Al(CH2CHCH2)(N(CH3)2)2 adsorbed on Al-terminated Ni2Al3(10-11) by r2SCAN+rVV10//rev-vdW-DF2 (remark: the same calculation in rev-vdW-DF2 missed its lab check on binding energies) -> harmonic free energy of adsorption at 10 Pa (200 °C) -1.96 eV, harmonic free energy of adsorption at 10 Pa (300 °C) -1.60 eV, harmonic free energy of adsorption at 10 Pa (400 °C) -1.23 eV
AlCpI2 adsorbed on Al-terminated NiAl(100) by optB88-vdW//rev-vdW-DF2 (remark: the same calculation in rev-vdW-DF2 missed its lab check on binding energies; an adsorbate's ring lies on the surface, and has nearly left its metal) -> harmonic free energy of adsorption at 10 Pa (200 °C) -2.16 eV, harmonic free energy of adsorption at 10 Pa (300 °C) -1.84 eV, harmonic free energy of adsorption at 10 Pa (400 °C) -1.52 eV
Ru(acac)2(CO)2 adsorbed on Al-terminated RuAl(100), acac: acetylacetonate by RPBE//rev-vdW-DF2 (remark: the same calculation in rev-vdW-DF2 missed its lab check on binding energies) -> harmonic free energy of adsorption at 10 Pa (200 °C) -0.62 eV, harmonic free energy of adsorption at 10 Pa (300 °C) -0.28 eV, harmonic free energy of adsorption at 10 Pa (400 °C) 0.06 eV
AlCl3 on the (001) face of Al/Cu-terminated η2-CuAl in the b < c < a setting by rev-vdW-DF2 (remark: this method missed its lab check on binding energies) -> harmonic free energy of adsorption at 10 Pa (200 °C) -0.95 eV, harmonic free energy of adsorption at 10 Pa (300 °C) -0.71 eV, harmonic free energy of adsorption at 10 Pa (400 °C) -0.46 eV